Ge₅Si₇ (space group P3m1, No. 156), substitutional phosphorus impurity at the silicon site (P_Si) (site 6 of 7), 1-in-21 replacement by r²SCAN (remark: doubtful) => net spin moment of the cell 0.321 μB, largest spin moment on one atom 0.009 μB
Na2BrCl (space group P4/mmm), (110) surface, 11.5 Å film by GGA-PBEsol => mean distance to the nearest neighbour 2.830 Å, distance between the film's outermost nuclei 9.014 Å, shortest distance between two atoms 2.744 Å